beta-Si3N4 (space group P63/m), B on Si's site next to P on Si's site / r2SCAN meta-GGA (remark: some electrons of B_Si–P_Si(-4) may be the host's own; B_Si–P_Si(-4) may not be converged) / (2-/4-) thermodynamic transition level above the valence band edge: 4.96 eV
lanthanum tungsten oxide La6WO12 (space group R-3, #148), vacant oxygen site (Va_O), 18f site at (0.04, 0.81, 0.4) / r2SCAN with HSE06 band edges (remark: further charges may be stable) / no-phonon line energy for hole trapping by the defect in charge state +1: 3.57 eV / Franck-Condon shift dFC for capture of a hole by a center of charge +1: 0.73 eV / average phonon energy for hole capture in charge state +1: 47 meV / Huang–Rhys factor (lower bound) for hole capture in the +1 charge state: 15.7 / classical NMP hole-capture barrier (initial charge state +1): 2.74 eV / emission maximum assuming radiative hole capture by a center of charge +1: 2.83 eV
barium gadolinium indium sulfide Ba3GdInS6 (space group R-3c, #167), (11-20)-oriented surface, 2 Ba termination above 2 S / r2SCAN+rVV10 / site-projected magnetic moment of the outermost Gd atoms: 6.97 μ_B
niobium iron antimonide (space group F-43m, #216), (100)-oriented surface, a half-occupied layer of Fe termination above NbSb, from the bulk band edges / HSE06 hybrid DFT / electron affinity: 2.79 eV
calcium iron nitride Ca2FeN2 (space group C2/m, #12), (20-1)-oriented surface, Ca termination above CaN2 / r2SCAN meta-GGA / unoccupied surface-state position below the conduction band edge: 0.15 eV / mean in-plane tensile surface stress: 1.3 N/m
monoclinic hafnium dioxide (space group P21/c, #14), complex formed by a nitrogen-on-oxygen substitution and a tin-on-hafnium substitution (N_O–Sn_Hf) / HSE06 hybrid DFT (remark: the host may rearrange around N_O–Sn_Hf(+5)) / (5+/4+) thermodynamic transition level above the valence band edge: 0.41 eV / (5+/4+) thermodynamic transition level below the conduction band edge: 5.28 eV
Tm2Ti2O7 (space group Fd-3m), Tm on Ti's site, in the growth that favours it most / r2SCAN with HSE06 band edges (remark: further charges may be stable) / defect formation energy E^f for a mid-gap Fermi level: 1.10 eV
TaVO4 (space group C2/m), (110) surface, ending in O over O and V / r2SCAN+U / mean in-plane tensile surface stress: 2.0 N/m
orthorhombic perovskite strontium tin oxide (space group Pnma, #62), tin self-interstitial (Sn_i) / r2SCAN with HSE06 band edges (remark: further charges may be stable) / no-phonon line energy for hole trapping by the defect in charge state +2: 2.01 eV / Franck-Condon shift dFC for capture of a hole by a center of charge +2: 1.04 eV / emission maximum assuming radiative hole capture by a center of charge +2: 0.97 eV / PL FWHM (300 K, hole capture, initial charge +2): 0.62 eV
O8ScSe2V (space group P21/c, #14), vanadium self-interstitial / r2SCAN with HSE06 band edges / (5+/4+) thermodynamic transition level above the valence band edge: 0.52 eV / (5+/4+) thermodynamic transition level below the conduction band edge: 3.43 eV / (4+/3+) thermodynamic transition level above the valence band edge: 1.10 eV / (4+/3+) thermodynamic transition level below the conduction band edge: 2.85 eV / (3+/2+) thermodynamic transition level above the valence band edge: 1.24 eV / (3+/2+) thermodynamic transition level below the conduction band edge: 2.72 eV
Al2BeN4Si (space group I-42m, #121), antisite beryllium on the aluminum sublattice (Be_Al), at the defect's most favorable μ limit / r2SCAN with HSE06 band edges (remark: further charges may be stable) / formation energy in the 0 charge state with the Fermi level at the valence band maximum: 2.09 eV / formation energy in the -1 charge state with the Fermi level at the valence band maximum: 3.51 eV
La2O5Te2Zr2 (space group I4/mmm, #139) / r2SCAN+rVV10 / calculated Eg^dir (with SOC): 0.91 eV